Computed values

We ran LDA on CCu3Se (No. 47) and found that its volume is 12.8 Å3/atom.

We ran optB88-vdW on Cu2ZnGeTe4 (I-42m) (+2.4% biaxial strain in the (001) plane, other dimensions held) (remark: doubtful) and found that its density of states within about 0.2 eV of the Fermi energy is 0.097 states/eV per atom.

When CsO6S2 (No. 227) is calculated with r2SCAN+D4, the density of states within about 0.4 eV of the Fermi energy is 0.051 states/eV per atom.

When Ga2MoO6 (No. 136) is calculated with PW91, the calculated min. direct gap is 0.614 eV.

When GaN8Sc5Y2 (No. 21) is calculated with r2SCAN, the harmonic mean of the directional hole effective masses is 0.371 m_0.

When SnCdSeTe (Pm) is calculated with LDA, the frequency of the lowest Γ-point optical mode (negative values denote imaginary frequencies) is 30.96 cm-1.

We ran SCAN on orthorhombic platinum silicide (No. 62) and found that its density of states within about 0.2 eV of the Fermi energy is 0.223 states/eV per atom.

When ZrWO2 (P-6) is calculated with PBE, the lattice parameter a is 4.950 Å, the cell length c is 6.846 Å, the D_calc is 10.53 g/cm^3 and the mean nearest-neighbor separation is 2.163 Å.

When Pb3Si2C3 (P3m1) is calculated with PBEsol, the E_form is 0.95 eV atom⁻¹.

When ScGaN2 (P4/mmm) (+1% biaxial strain in the (100) plane, other dimensions held) is calculated with PET-OMAD-S (machine-learned potential), the elastic strain energy is 3.494 meV atom⁻¹ and the average in-plane stress (σ_xx + σ_yy)/2 (tensile > 0) is 5.282 GPa.

We ran PBE on Ge2HfO8Zr (No. 82) ((001) biaxial strain, ε = +2%) and found that its average in-plane stress (σ_xx + σ_yy)/2 (tensile > 0) is 8.353 GPa.

When CdMgS2 (No. 156) (P = 4 GPa) is calculated with WC, the volume is 22.4 Å3/atom.

We ran SevenNet-l3i5 (machine-learned potential) on LaMnSi2 (No. 63) ((100) biaxial strain, ε = +2.4%) and found that its elastic strain energy is 9.661 meV atom⁻¹ and its average in-plane stress (σ_xx + σ_yy)/2 (tensile > 0) is 3.305 GPa.

When Cd2S3SeZn2 (No. 156) is calculated with Stillinger-Weber (force field), the volume is 23.1 Å3/atom.

We ran LDA on BGaNP (No. 156) and found that its volume is 11.6 Å3/atom.

We ran LDA on CdCu2O4Sn (No. 149) ((10-10) biaxial strain, ε = +3%) and found that its density of states within about 0.4 eV of the Fermi energy is 0.199 states/eV per atom.